Calculated properties

- amorphous InGaZnO4 with a low mass density of 4.75 g cm⁻³, O atom (bonded to 1 In and 2 Ga; to 1 In, 2 Ga and 1 Zn without the defect; 2.89 Å from the defect) at an O vacancy (charge +2; the missing O was bonded to 2 Ga and 1 Zn; nearest metals Ga at 2.5 Å, Ga at 2.9 Å, Zn at 3.0 Å, Ga at 3.6 Å and In at 3.8 Å): DFT (r2SCAN) (remark: such values missed their lab check; a learned potential made the glass) ¹⁷O NMR quadrupolar coupling parameter C_Q -3.78 MHz, asymmetry parameter of the nuclear quadrupole interaction 0.87